Simulation summary

## CuPt-ordered In2PAs in R3m, (11-20) surface, 6.3 Å film
PBE+D3(BJ) results
remark: doubtful: it includes the strain energy of another functional's geometry
E$_{surf}$: 0.77 J m⁻²

## tetragonal RuAl$_{2}$(100) slab in I4/mmm, 6.2 Å film
DFT-r2SCAN results
E$_{surf}$: 2.68 J m⁻²

## anatase hafnium dioxide(001) slab in I4$_{1}$/amd, 7.9 Å film
SevenNet-0 (machine-learned potential) results
E$_{surf}$: 1.26 J m⁻²

## B1 strontium telluride(110) slab, 9.4 Å film
PET-OMat-S (machine-learned potential) results
E$_{surf}$: 0.54 J m⁻²